Calculated properties

* tetragonal Ca$_{2}$ZnN$_{2}$ (space group I4/mmm): Boltzmann equation in r²SCAN fractional contribution of intermode tunnelling to κ$_{ph}$ at T = 300 K from the phonon Boltzmann equation in r2SCAN 1.72 %, r2SCAN anisotropy ratio (max/min) of the lattice thermal conductivity κ$_{L}$ at 300 K 1.4, minimum over directions of the r2SCAN lattice thermal conductivity (LTC) at 300 K 10.66 W/mK, mode-averaged phonon linewidth normalized by frequency at 300 K with the r2SCAN meta-GGA 1.4 %, directionally averaged lattice thermal conductivity κ$_{L}$ at 300 K from the r2SCAN phonon BTE 12.08 W/mK
* hexagonal Mg$_{8}$ZnN$_{6}$ (space group P6$_{3}$/mcm): Boltzmann equation in r²SCAN fractional contribution of intermode tunnelling to κ$_{ph}$ at T = 300 K from the phonon Boltzmann equation in r2SCAN 10.83 %, κ$_{L}$,max/κ$_{L}$,min at 300 K (r2SCAN, BTE) 1.42, smallest eigenvalue of the κ$_{L}$ tensor at 300 K (r2SCAN-BTE) 5.95 W/mK, mean phonon Γ/ω at 300 K (r2SCAN BTE) 2.73 %, directionally averaged lattice thermal conductivity κ$_{L}$ at 300 K from the r2SCAN phonon BTE 6.77 W/mK
* monoclinic AgHgS (space group C2/m): Boltzmann equation in r²SCAN fractional contribution of intermode tunnelling to κ$_{ph}$ at T = 300 K from the phonon Boltzmann equation in r2SCAN 15.16 %, κ$_{L}$,max/κ$_{L}$,min at 300 K (r2SCAN, BTE) 2.98, smallest eigenvalue of the κ$_{L}$ tensor at 300 K (r2SCAN-BTE) 0.42 W/mK, mean phonon Γ/ω at 300 K (r2SCAN BTE) 6.05 %, Tr(κ$_{L}$)/3 (r2SCAN, T = 300 K) 0.736 W/mK
* chalcopyrite copper gallium telluride: Boltzmann equation in r²SCAN+rVV10 fractional contribution of intermode tunnelling to κ$_{ph}$ at T = 300 K from the phonon Boltzmann equation in r2SCAN 1.00 %, κ$_{L}$,max/κ$_{L}$,min at 300 K (r2SCAN, BTE) 1.00, smallest eigenvalue of the κ$_{L}$ tensor at 300 K (r2SCAN-BTE) 13.14 W/mK, mean phonon Γ/ω at 300 K (r2SCAN BTE) 1.00 %, average lattice thermal conductivity at 300 K (r2SCAN+rVV10) 13.1 W/mK; vs lab value: thermal conductivity 0.064 W/(cm K) (chalcopyrite)
* tetragonal HgBeS$_{2}$ (space group I$\bar{4}$2d): Boltzmann equation in r²SCAN fractional contribution of intermode tunnelling to κ$_{ph}$ at T = 300 K from the phonon Boltzmann equation in r2SCAN 9.54 %, κ$_{L}$,max/κ$_{L}$,min at 300 K (r2SCAN, BTE) 1.20, smallest eigenvalue of the κ$_{L}$ tensor at 300 K (r2SCAN-BTE) 1.81 W/mK, mean phonon Γ/ω at 300 K (r2SCAN BTE) 3.02 %, directionally averaged lattice thermal conductivity κ$_{L}$ at 300 K from the r2SCAN phonon BTE 2.04 W/mK
* tetragonal Au$_{4}$SnO$_{4}$ (space group P4$_{2}$/n): Boltzmann equation in r²SCAN fractional contribution of intermode tunnelling to κ$_{ph}$ at T = 300 K from the phonon Boltzmann equation in r2SCAN 16.78 %, κ$_{L}$,max/κ$_{L}$,min at 300 K (r2SCAN, BTE) 1.05, smallest eigenvalue of the κ$_{L}$ tensor at 300 K (r2SCAN-BTE) 0.95 W/mK, mean phonon Γ/ω at 300 K (r2SCAN BTE) 2.67 %, directionally averaged lattice thermal conductivity κ$_{L}$ at 300 K from the r2SCAN phonon BTE 0.98 W/mK
* BaCaSn (space group Pnma): Boltzmann equation in r²SCAN fractional contribution of intermode tunnelling to κ$_{ph}$ at T = 300 K from the phonon Boltzmann equation in r2SCAN 5.00 %, κ$_{L}$,max/κ$_{L}$,min at 300 K (r2SCAN, BTE) 1.19, smallest eigenvalue of the κ$_{L}$ tensor at 300 K (r2SCAN-BTE) 1.50 W/mK, mean phonon Γ/ω at 300 K (r2SCAN BTE) 1.40 %, directionally averaged lattice thermal conductivity κ$_{L}$ at 300 K from the r2SCAN phonon BTE 1.59 W/mK
* tetragonal ZnInAlS$_{4}$ (space group I$\bar{4}$): Boltzmann equation in r²SCAN fractional contribution of intermode tunnelling to κ$_{ph}$ at T = 300 K from the phonon Boltzmann equation in r2SCAN 1.00 %, κ$_{L}$,max/κ$_{L}$,min at 300 K (r2SCAN, BTE) 1.15, minimum over directions of the r2SCAN lattice thermal conductivity (LTC) at 300 K 9.70 W/mK, mean phonon Γ/ω at 300 K (r2SCAN BTE) 1.30 %, directionally averaged lattice thermal conductivity κ$_{L}$ at 300 K from the r2SCAN phonon BTE 10.17 W/mK
* monoclinic NbO$_{2}$F (niobium dioxyfluoride) (space group Cc): Boltzmann equation in r²SCAN fractional contribution of intermode tunnelling to κ$_{ph}$ at T = 300 K from the phonon Boltzmann equation in r2SCAN 17.00 %, κ$_{L}$,max/κ$_{L}$,min at 300 K (r2SCAN, BTE) 1.31, smallest eigenvalue of the κ$_{L}$ tensor at 300 K (r2SCAN-BTE) 2.97 W/mK, mean phonon Γ/ω at 300 K (r2SCAN BTE) 4.60 %, Tr(κ$_{L}$)/3 (r2SCAN, T = 300 K) 3.3 W/mK
* half-Heusler TiPtSn (space group F$\bar{4}$3m): Boltzmann equation in r²SCAN fractional contribution of intermode tunnelling to κ$_{ph}$ at T = 300 K from the phonon Boltzmann equation in r2SCAN 0.00 %, κ$_{L}$,max/κ$_{L}$,min at 300 K (r2SCAN, BTE) 1.00, smallest eigenvalue of the κ$_{L}$ tensor at 300 K (r2SCAN-BTE) 18.57 W/mK, mode-averaged phonon linewidth normalized by frequency at 300 K with the r2SCAN meta-GGA 0.6 %, directionally averaged lattice thermal conductivity κ$_{L}$ at 300 K from the r2SCAN phonon BTE 18.57 W/mK
* double perovskite calcium magnesium tungstate: Boltzmann equation in r²SCAN fractional contribution of intermode tunnelling to κ$_{ph}$ at T = 300 K from the phonon Boltzmann equation in r2SCAN 9.56 %, κ$_{L}$,max/κ$_{L}$,min at 300 K (r2SCAN, BTE) 1.19, smallest eigenvalue of the κ$_{L}$ tensor at 300 K (r2SCAN-BTE) 4.67 W/mK, mean phonon Γ/ω at 300 K (r2SCAN BTE) 2.13 %, Tr(κ$_{L}$)/3 (r2SCAN, T = 300 K) 5.09 W/mK
* rhombohedral CdGaSbTe (space group R3m): Boltzmann equation in r²SCAN+rVV10 fractional contribution of intermode tunnelling to κ$_{ph}$ at T = 300 K from the phonon Boltzmann equation in r2SCAN 0.73 %, κ$_{L}$,max/κ$_{L}$,min at 300 K (r2SCAN, BTE) 1.26, smallest eigenvalue of the κ$_{L}$ tensor at 300 K (r2SCAN-BTE) 5.85 W/mK, mean phonon Γ/ω at 300 K (r2SCAN BTE) 1.28 %, directionally averaged lattice thermal conductivity κ$_{L}$ at 300 K from the r2SCAN phonon BTE 6.87 W/mK